First-principles data

According to ωB97M-V//r²SCAN+rVV10, p-toluidine adsorbed on SiOCH model surface of methylated a-SiO₂ (2.8 Si-CH₃/nm², 1.4 OH/nm²) (1.45 nm² supercell) (remark: not checked against measurements; one patch of a glass that a learned potential made; the slab may have a lower form) has a molecular adsorption energy (negative if bound) of -1.10 eV.